According to HISS, the (001) surface of Ba3GeO (Pnma) (3.7 Å film) (remark: doubtful: it includes the strain energy of another functional's geometry) has an E_surf of 0.52 J/m². According to PET-OMAD-S (machine-learned potential), the (101) tetragonal silver tantalate surface (slab thickness = 9.6 Å) has an E_surf of 0.81 J/m².